With r2SCAN + Boltzmann transport with electron-phonon scattering, we obtain for SnCu<sub>3</sub> (P6<sub>3</sub>/mmc) (remark: this method missed its lab check) a ρ<sub>a</sub>(295 K), phonon-limited of 7.54 μΩ·cm, a ρ<sub>c</sub>(295 K), phonon-limited of 6.34 μΩ·cm, a resistivity due to phonon scattering at T = 295 K (1/σ<sub>avg</sub>, with σ averaged over directions) of 7.09 μΩ·cm and an electron mean free path λ at 295 K, from the ρλ product and the phonon-limited resistivity of 13.9 nm.
Calculations on an O vacancy (charge +1; the missing O was bonded to 3 In; nearest metals In at 1.8 Å, In at 2.0 Å, In at 2.2 Å, In at 3.6 Å and In at 3.6 Å) in amorphous In-Zn oxide (In:Zn = 5:1) with HSE06 on r2SCAN geometries (remark: not checked against measurements; a learned potential made the glass; this form is never the stable one in HSE06) yield a standard deviation of the full EPR spectrum due to In, Ga and H hyperfine splittings of 282.5 mT, an rms width of the whole ESR spectrum from In, Ga and H hyperfine coupling with the dominant nucleus omitted of 22.8 mT and a spin PR (fraction of the ~170-atom supercell) of 0.049.